| Formula | Space group | Case | Method | ΔEf [eV atom⁻¹] |
|---|---|---|---|---|
| ordered Mg0.5Hg0.5Se0.5S0.5 | R3m | - | r2SCAN+rVV10 | -0.9 |
| Ni0.5Mg0.5TiO3 | R-3 | randomly mixed alloy | r2SCAN+U | -2.9 |
| Rh1 Te4 V1 | Cm | - | r2SCAN+rVV10 | -0.4 |
| Al4 O7 Sn1 | Pmn21 | - | r²SCAN | -2.9 |
| ZrSe1.848O0.152 | P-3m1 | random alloy | r2SCAN+rVV10 | -1.7 |
| Ba1 O24 P6 Ti4 | R-3 | - | r²SCAN | -2.9 |
| BaSrCa2S4 | Imma | - | r2SCAN+rVV10 | -2.4 |
| WSSe | P63/mmc | randomly mixed alloy | r2SCAN+rVV10 | -0.8 |